When half-Heusler VCoGe is calculated with DFT (LDA), the VRH shear modulus G is 98.85 GPa, the E_Hill is 256.3 GPa, the C11 is 337.0 GPa, the C12 is 146.2 GPa and the C44 is 101.2 GPa.
When strontium nickel gold phosphide (Sr2NiAuP2) (space group P-6m2, #187) is calculated with PET-OMat-S (machine-learned potential), the VRH shear modulus G is 34.63 GPa, the E_Hill is 89.13 GPa, the C11 is 136.2 GPa, the C12 is 59.03 GPa, the C13 is 44.20 GPa and the C33 is 83.88 GPa.
We ran EAM (force field) on the Zr-Pd-Pt compound ZrPd6Pt2 (space group Immm, #71) and found that its VRH shear modulus G is 38.01 GPa, its E_Hill is 107.2 GPa, its highest Gamma-point phonon wavenumber of the calculated cell is 216.2 cm⁻¹, its mixing enthalpy with respect to I4/mmm ZrPt8 and I4/mmm ZrPd8 is 10.68 meV per atom, its Poisson's ratio (Voigt–Reuss–Hill average) is 0.410 and its speed of sound (longitudinal, polycrystalline) is 4.355 km s⁻¹.
We ran PET-OMat-S (machine-learned potential) on ZnGePAs (space group R3m, #160) and found that its VRH shear modulus G is 34.11 GPa, its E_Hill is 85.90 GPa, its C11 is 121.3 GPa, its C12 is 46.00 GPa, its C13 is 23.34 GPa and its C33 is 111.0 GPa.
We ran PET-MAD-S 1.6 (machine-learned potential) on strontium palladium lithium nitride (Sr2PdLiN) (space group P4/mmm, #123) and found that its VRH shear modulus G is 32.43 GPa, its E_Hill is 79.66 GPa, its C11 is 110.9 GPa, its C12 is 30.31 GPa, its C13 is 19.20 GPa and its C33 is 85.77 GPa.
We ran PET-OMat-S (machine-learned potential) on ordered Mg0.5Cd0.5S0.75Se0.25 (space group P3m1, #156) and found that its VRH shear modulus G is 17.47 GPa, its E_Hill is 47.04 GPa, its C11 is 75.57 GPa, its C12 is 42.22 GPa, its C13 is 35.65 GPa and its C33 is 80.66 GPa.
When strontium nickel tin germanide (SrNiSn2Ge) (space group I4mm, #107) is calculated with MACE-MPA-0 (machine-learned potential), the VRH shear modulus G is 24.81 GPa, the E_Hill is 65.15 GPa, the C11 is 91.67 GPa, the C12 is 37.00 GPa, the C13 is 42.79 GPa and the C33 is 95.34 GPa.
When LaGaTeSe (space group Pmc21) is calculated with DFT (PBEsol), the VRH shear modulus G is 39.82 GPa, the E_Hill is 98.13 GPa, the highest Gamma-point phonon wavenumber of the calculated cell is 200.4 cm⁻¹, the mixing enthalpy with respect to Pmc21 LaGaSe2 and Pmc21 LaGaTe2 is -6.933 meV per atom, the Poisson's ratio (Voigt–Reuss–Hill average) is 0.232 and the speed of sound (longitudinal, polycrystalline) is 4.132 km s⁻¹.
We ran PET-OMat-S (machine-learned potential) on hafnium tantalum tungsten carbide (Hf2TaWC4) (space group Cmmm, #65) and found that its VRH shear modulus G is 191.0 GPa, its E_Hill is 467.0 GPa, its Poisson's ratio (Voigt–Reuss–Hill average) is 0.223, its speed of sound (longitudinal, polycrystalline) is 6.224 km s⁻¹, its v_t (polycrystal) is 3.718 km s⁻¹ and its Debye temperature from elastic constants is 541.7 K.
When Cu2GeS3 (space group Cmc2_1, #36) is calculated with DFT (PBEsol), the VRH shear modulus G is 36.48 GPa, the E_Hill is 95.82 GPa, the Poisson's ratio (Voigt–Reuss–Hill average) is 0.313, the speed of sound (longitudinal, polycrystalline) is 5.419 km s⁻¹ and the v_t (polycrystal) is 2.825 km s⁻¹. Experiment gives Cu2GeS3 (high-temperature cubic, F-43m) a longitudinal speed of sound of 5.66 km/s (polycrystal, ultrasonic).
We ran DFT (PBEsol) on chalcopyrite AgGaTe2 and found that its VRH shear modulus G is 18.14 GPa, its E_Hill is 48.45 GPa, its C11 is 65.74 GPa, its C12 is 41.60 GPa, its C13 is 41.48 GPa and its C33 is 62.23 GPa.
We ran PET-OMAD-S (machine-learned potential) on AlGa3SnSb2Te (space group Cm, #8) and found that its VRH shear modulus G is 24.11 GPa, its E_Hill is 61.42 GPa, its highest Gamma-point phonon wavenumber of the calculated cell is 316.2 cm⁻¹, its mixing enthalpy with respect to I-42m Ga4SnSb2Te and I-42m Al4SnSb2Te is 1.179 meV per atom, its Poisson's ratio (Voigt–Reuss–Hill average) is 0.274 and its speed of sound (longitudinal, polycrystalline) is 3.865 km s⁻¹.
When PbGe2 (space group I41/amd) is calculated with PET-MAD-S 1.6 (machine-learned potential), the VRH shear modulus G is 22.52 GPa, the E_Hill is 58.88 GPa, the C11 is 83.83 GPa, the C12 is 29.70 GPa, the C13 is 38.96 GPa and the C33 is 74.93 GPa.
When ordered Hg0.4Zn0.6S0.8Se0.2 (space group Imm2, #44) is calculated with PET-OMat-S (machine-learned potential), the VRH shear modulus G is 24.33 GPa, the E_Hill is 64.05 GPa, the Poisson's ratio (Voigt–Reuss–Hill average) is 0.316, the speed of sound (longitudinal, polycrystalline) is 3.981 km s⁻¹, the v_t (polycrystal) is 2.064 km s⁻¹ and the Debye temperature from elastic constants is 240.5 K.
We ran MACE-MPA-0 (machine-learned potential) on Ir3Si (space group P4/mmm) and found that its VRH shear modulus G is 123.8 GPa, its E_Hill is 330.4 GPa, its C11 is 514.3 GPa, its C12 is 226.0 GPa, its C13 is 247.8 GPa and its C33 is 527.6 GPa.
When rubidium scandium selenide (RbScSe2) (space group R-3m, #166) is calculated with SevenNet-l3i5 (machine-learned potential), the VRH shear modulus G is 20.76 GPa, the E_Hill is 52.54 GPa, the C11 is 66.96 GPa, the C12 is 22.79 GPa, the C13 is 21.90 GPa and the C33 is 68.93 GPa.
When ordered AgCdInTe0.5Se2.5 (space group P1, #1) is calculated with DFT (PBEsol), the VRH shear modulus G is 14.13 GPa, the E_Hill is 38.79 GPa, the Poisson's ratio (Voigt–Reuss–Hill average) is 0.372, the speed of sound (longitudinal, polycrystalline) is 3.464 km s⁻¹, the v_t (polycrystal) is 1.563 km s⁻¹ and the Debye temperature from elastic constants is 171.8 K.
We ran SevenNet-0 (machine-learned potential) on Al5P2As3 (space group C2) and found that its VRH shear modulus G is 36.75 GPa, its E_Hill is 95.70 GPa, its Poisson's ratio (Voigt–Reuss–Hill average) is 0.302, its empirically predicted hardness H_V is 5.549 GPa, its speed of sound (longitudinal, polycrystalline) is 6.436 km s⁻¹ and its v_t (polycrystal) is 3.427 km s⁻¹.
When ordered Ga0.75Al1.25AsBi (space group R3m, #160) is calculated with DFT (PBEsol), the VRH shear modulus G is 28.88 GPa, the E_Hill is 73.32 GPa, the C11 is 96.29 GPa, the C12 is 32.68 GPa, the C13 is 27.84 GPa and the C33 is 107.5 GPa.
When MgCd3As8 (space group C222) is calculated with PET-OMAD-S (machine-learned potential), the VRH shear modulus G is 17.11 GPa, the E_Hill is 44.90 GPa, the highest Gamma-point phonon wavenumber of the calculated cell is 278.6 cm⁻¹, the mixing enthalpy with respect to I4122 CdAs2 and I4122 MgAs2 is 1.535 meV per atom, the Poisson's ratio (Voigt–Reuss–Hill average) is 0.312 and the speed of sound (longitudinal, polycrystalline) is 3.399 km s⁻¹.
When zirconium tantalum silicide (Zr5TaSi4) (space group P4/m, #83) is calculated with PET-OMAD-S (machine-learned potential), the VRH shear modulus G is 77.52 GPa, the E_Hill is 194.3 GPa, the C11 is 245.3 GPa, the C12 is 80.06 GPa, the C13 is 91.03 GPa and the C33 is 177.8 GPa.
When In5As4Sb (space group R3m) is calculated with DFT (LDA), the VRH shear modulus G is 25.47 GPa, the E_Hill is 66.36 GPa, the C11 is 94.35 GPa, the C12 is 40.01 GPa, the C13 is 33.33 GPa and the C33 is 102.3 GPa.
We ran PET-OMat-S (machine-learned potential) on Sc4IrAg3 (space group P4/mmm) and found that its VRH shear modulus G is 33.66 GPa, its E_Hill is 90.12 GPa, its C11 is 120.4 GPa, its C12 is 81.38 GPa, its C13 is 80.14 GPa and its C33 is 114.7 GPa.
When cesium copper telluride (CsCuTe) (space group P-6m2, #187) is calculated with PET-OMat-S (machine-learned potential), the VRH shear modulus G is 15.82 GPa, the E_Hill is 39.17 GPa, the C11 is 60.54 GPa, the C12 is 19.10 GPa, the C13 is 8.78 GPa and the C33 is 38.51 GPa.
When Mg4Te3O (space group P-43m, #215) is calculated with DFT (PBEsol), the VRH shear modulus G is 13.89 GPa, the E_Hill is 38.04 GPa, the C11 is 62.99 GPa, the C12 is 41.06 GPa, the C44 is 16.28 GPa and the Poisson's ratio (Voigt–Reuss–Hill average) is 0.369.
When MgZn4O5 (space group C2/m) is calculated with rigid-ion Morse (force field), the VRH shear modulus G is 110.9 GPa, the E_Hill is 277.5 GPa, the Poisson's ratio (Voigt–Reuss–Hill average) is 0.251, the speed of sound (longitudinal, polycrystalline) is 7.087 km s⁻¹, the v_t (polycrystal) is 4.086 km s⁻¹ and the Debye temperature from elastic constants is 645.9 K.
When ordered Ta0.75Nb0.25Pd2 (space group C2/m, #12) is calculated with PET-MAD-S 1.6 (machine-learned potential), the VRH shear modulus G is 73.15 GPa, the E_Hill is 194.9 GPa, the highest Gamma-point phonon wavenumber of the calculated cell is 231.4 cm⁻¹, the mixing enthalpy with respect to Immm TaPd2 and Immm NbPd2 is -0.195 meV per atom, the Poisson's ratio (Voigt–Reuss–Hill average) is 0.332 and the speed of sound (longitudinal, polycrystalline) is 4.687 km s⁻¹.
When yttrium scandium aluminum nitride (Y2Sc2AlN5) (space group Immm, #71) is calculated with DFT (PBEsol), the VRH shear modulus G is 124.2 GPa, the E_Hill is 305.7 GPa, the Poisson's ratio (Voigt–Reuss–Hill average) is 0.231, the speed of sound (longitudinal, polycrystalline) is 8.407 km s⁻¹ and the v_t (polycrystal) is 4.972 km s⁻¹.
We ran PET-MAD-S 1.6+D3(BJ) (machine-learned potential) on Ca2Ga2Se5 (space group P-3m1) and found that its VRH shear modulus G is 19.39 GPa, its E_Hill is 49.51 GPa, its C11 is 76.52 GPa, its C12 is 30.22 GPa, its C13 is 17.82 GPa and its C33 is 55.53 GPa.
When titanium iron boride (TiFeB2) (space group Amm2, #38) is calculated with SevenNet-l3i5 (machine-learned potential), the VRH shear modulus G is 113.2 GPa, the E_Hill is 288.9 GPa, the Poisson's ratio (Voigt–Reuss–Hill average) is 0.276, the speed of sound (longitudinal, polycrystalline) is 8.051 km s⁻¹, the v_t (polycrystal) is 4.480 km s⁻¹ and the Debye temperature from elastic constants is 708.3 K.
We ran MACE-MPA-0 (machine-learned potential) on the Zr-Fe-Co compound ZrFe3Co2 (space group Imm2, #44) and found that its VRH shear modulus G is 67.29 GPa, its E_Hill is 178.8 GPa, its highest Gamma-point phonon wavenumber of the calculated cell is 304.5 cm⁻¹, its Poisson's ratio (Voigt–Reuss–Hill average) is 0.328, its speed of sound (longitudinal, polycrystalline) is 5.791 km s⁻¹ and its v_t (polycrystal) is 2.927 km s⁻¹.
We ran PET-OMat-S (machine-learned potential) on Mg5CdPt4Au2 (space group I4/mmm) and found that its VRH shear modulus G is 45.44 GPa, its E_Hill is 119.8 GPa, its highest Gamma-point phonon wavenumber of the calculated cell is 304.9 cm⁻¹, its mixing enthalpy with respect to P4/mmm Mg3Pt2Au and P4/mmm Cd3Pt2Au is 1.917 meV per atom, its Poisson's ratio (Voigt–Reuss–Hill average) is 0.318 and its speed of sound (longitudinal, polycrystalline) is 3.837 km s⁻¹.